Compound; Space group; Functional; Formation energy from the elements [eV atom⁻¹]
RuTaO4; P-421m, no. 113; r²SCAN; -2.2
BaZnS2; C2/c, no. 15; r2SCAN+rVV10; -1.6